tetradymite-type Sb2SeTe2, 2D form, 3-layer by r2SCAN+rVV10 -> IP 4.7 eV
YScInN3 [I4mm], (110) surface, 9.4 Å film by PBEsol -> IP 3.7 eV
LiCuClBr [P3m1], (11-20) surface plane, 7.8 Å thick film by HSE06 -> IP 6.5 eV
ordered Ge0.5Si0.5O2 [P-421m], (100) surface plane, 6.5 Å thick film by HSE06@PBE -> IP 9.9 eV
ordered In0.5Ga0.5Se [P-3m1], 2D form, 3-layer by r2SCAN+D3(BJ) (remark: doubtful) -> IP 5.8 eV
CdHgSeTe [R3m], (11-20) surface plane, 8.9 Å thick film by AM05 -> IP 5.2 eV
C [Fd-3m], (111) surface plane, slab thickness 6.2 Å, H-passivated by LDA -> IP 4.1 eV
B3P2N [Cmcm], sheet, 2 layers by HSE06 -> IP 4.7 eV